Calculated properties

Crystal; Symmetry; System; Method; Remark; Result
first intermediate in the aqueous cleavage of the Zr-O bond of Zr(OH)2F-OZr(OH)3 (a cluster model of ZrO2) by HF with H3O⁺; -; "3 further explicit waters, etchant at 1 mol/L, its parts already together, a path on which the metal first binds the new group; at this point: with the bond whole and a new group other than water on the metal"; B3LYP-D4/C-PCM; -; Zr–O distance to the leaving group 2.030 Å
slab model of the orthorhombic Pca21 HfO2 (011) surface (free-standing, 8 cation layers); -; after in-plane cell relaxation, using pre-relaxation areas, no surface passivation, c as polar axis, P+ and P− faces as cut; r2SCAN+rVV10; "not checked against measurements; the film left that phase as it relaxed, and what it became depends on the search"; "effective coordination number (ECoN) of cation layer 1 from the positive polar face 5.9; effective coordination number (ECoN) of cation layer 2 from the positive polar face 6.7; effective coordination number (ECoN) of cation layer 3 from the positive polar face 6.6; effective coordination number (ECoN) of cation layer 4 from the positive polar face 6.6; effective coordination number (ECoN) of cation layer 5 from the positive polar face 6.6; effective coordination number (ECoN) of cation layer 6 from the positive polar face 6.6"
surface reaction Cu(acac)2(ads) + H(ads) → Cu(acac)(ads) + Hacac(ads) on Cu(111); -; Hacac: acetylacetone (enol), acac: acetylacetonate; RPBE//rev-vdW-DF2; this method puts whole depositions too far uphill; ΔE_rxn (species adsorbed separately) -0.96 eV
hydroxylated α-Al2O3(0001), with 15.3 bridging OH per nm², after replacing 5.1 OH per nm² by Br; -; 1.37 nm² cell; r2SCAN+rVV10; a rebuilt layer, which a real surface needn't reach; vacuum level offset between the modified and unmodified surfaces (modified minus unmodified), referenced to the bulk-like region of the slab 3.77 eV
isolated neutral Li–Cs atom pair; -; energies in the center-of-mass system, collision at zero impact parameter, lowest state found; scalar-relativistic CCSD(T); "not checked against measurements; less sure, as one determinant describes the pair poorly"; "internuclear separation at closest approach for E = 1 eV 2.253 Å; internuclear separation at closest approach for E = 3 eV 1.876 Å"
the reaction SiH4* + Cl* → SiH3* + HCl* on Si-terminated IrSi(011) (axes b < a < c); -; -; harmonic transition-state theory on rev-vdW-DF2; this method missed its lab check on barriers; "base-10 logarithm of the per-site forward rate constant in s⁻¹ at 200 °C and unit coverages -0.9; base-10 logarithm of the per-site forward rate constant in s⁻¹ at 300 °C and unit coverages 1.3; base-10 logarithm of the per-site forward rate constant in s⁻¹ at 400 °C and unit coverages 2.9; log10 k_b (s⁻¹ per site, unit coverages) at 300 °C 0.9"
4H-SiC; P63mc; Cl on C's site next to interstitial H, 4H polytype, charge +1, C1 symmetry; RPBE at r2SCAN's lattice; -; bond length r(H–Si) in the defect centre 1.488 Å
SnNbS2; P63/mmc; r2SCAN structure; HSE06 + Boltzmann transport with a constant mean free path; not checked against measurements; "Δρ_⊥/ρ_0 (orbital, averaged over three axes, Bλ = 100 T·nm) 1.5 %; Δρ_⊥/ρ_0 (orbital, averaged over three axes, Bλ = 1000 T·nm) 25 %; longitudinal orbital MR ratio [ρ(B) − ρ(0)]/ρ(0) at Bℓ = 100 T nm, three-axis mean 0.60 %; longitudinal orbital MR ratio [ρ(B) − ρ(0)]/ρ(0) at Bℓ = 1000 T nm, three-axis mean 4.3 %"
gaseous RuH(CO)3⁻; -; singlet, anion of: tricarbonylhydridoruthenium; ωB97X-D3(BJ); -; "d(Ru–H) 1.696 Å; length of the shortest bond between central Ru and ligand C 1.870 Å; max. central atom-ligand distance d(Ru-C) 1.885 Å; narrowest C–Ru–C angle 95 °; largest carbon–ruthenium–carbon bond angle 133 °; C-Ru-H bond angle (min.) 87 °"
amorphous In-Zn oxide (In:Zn = 5:1); -; "In atom (bonded to 5 O; to 4 O without the defect; 3.42 Å from the defect) at an O vacancy (charge +2; the missing O was bonded to 4 In; nearest metals In at 2.1 Å, In at 2.2 Å, In at 2.3 Å, In at 2.3 Å and In at 3.4 Å)"; r2SCAN meta-GGA; "not checked against measurements; a learned potential made the glass; includes a lasting rearrangement of the glass; without the cell's charged background, about 0.2 eV higher per unit of positive charge; with the core hole its sign may differ"; "initial-state indium 1s core-electron binding energy minus its mean value in the film without defects 0.56 eV; initial-state ΔBE(In 1s) vs. the same atom without the defect 0.16 eV"
gas-phase dissociation Bi(OMe) → Bi + OCH3; -; -; ωB97M-V//ωB97X-D3(BJ); not checked against measurements; energy required to break the bond at T = 0 K 2.17 eV
antipolar orthorhombic (Pbca) HfO2 with Mg on 3.12% of the cation sites and compensating vacancies on 1.56% of the O sites; -; clamped to the polar phase's (111) plane at -2% biaxial strain, in its own lowest orientation, one quasi-random Hf31MgO63 cell; r2SCAN+rVV10; -; "crystal volume per cation-sublattice site 32.26 Å^3; average biaxial film stress σ_f (compressive negative) -7.3 GPa"
β-trisilicon tetranitride; -; C-on-N substitution next to O at an interstitial site, charge state +2, total spin 1/2, N site with CN = 3 (avg. N–Si 1.73 Å), point group ≈ C1; HSE06 hybrid DFT; -; "total spin-up minus spin-down population of the C atoms 0.70 electrons; total spin-up minus spin-down population of the N atoms 0.17 electrons; total spin-up minus spin-down population of the O atoms 0.05 electrons; total spin-up minus spin-down population of the Si atoms 0.08 electrons"
outward hopping of atomic N at the Rh(110) facet; -; N areal density 1.6 nm⁻², from the energetically preferred site 2.15–4.3 Å below the surface to that in the top 2.15 Å; r2SCAN+rVV10 on rescaled rev-vdW-DF2 geometries; run without spin, though it may be magnetic; energy barrier for the entire pathway, neglecting zero-point vibrational energy 1.18 eV
amorphous 2:1:2 indium-gallium-zinc oxide; -; "In atom (with a share of the trapped electrons; neighbours O at 2.16, 2.18, 2.32 and 2.36 Å; nearest metal In at 2.90 Å; 5.51 Å from the defect) at interstitial H (charge -1; as a hydroxyl; nearest metals In at 2.6 Å, In at 2.6 Å, Zn at 2.7 Å, Zn at 2.8 Å and Zn at 3.0 Å)"; LAK ΔSCF on r2SCAN geometries; "not checked against measurements; a learned potential made the glass; it may ionize in a larger cell; metals trap two of the electrons, and in HSE06 such forms are almost never as stable as charge +1; includes a lasting rearrangement of the glass; without the cell's charged background, about 0.2 eV higher per unit of positive charge"; E_B(In 3d) − ⟨E_B(In 3d, defect-free film)⟩ -0.37 eV
Si(111), with one H on each top Si atom; -; etch step (*Si)3Si• + SF4(g) → (*Si)3SiF + SF3(g) (the dangling bond taking F from SF4), 1.15 nm² cell; HSE06-D3(BJ)//r2SCAN+rVV10 with a CCSD(T) cluster correction; "not checked against measurements; a structure isn't fully relaxed; its electronic state is in doubt"; E_des of the gaseous product 0.22 eV